First-principles data

Compound; Space group; Functional; Calculated electronic band gap [eV]
Cs2MgBr4; I4/mmm; DD-RSH-CAM with spin-orbit coupling; 6.80
argyrodite-type Ag₇TaS₆; Pc, no. 7; r2SCANh; 1.65